Simulation summary

Q: What does SevenNet-0 (machine-learned potential) give for LaZnGe2 (P21/m)?
A: The lowest optical phonon at the zone centre (negative if imaginary) is 26.72 cm⁻¹.

Task: estimate the DFT-PBEsol result for Ba2NbIrO6 (Fm-3m).
Answer: lowest optical phonon at the zone centre (negative if imaginary) 118.4 cm⁻¹ and birefringence (extraordinary less ordinary index) 0.000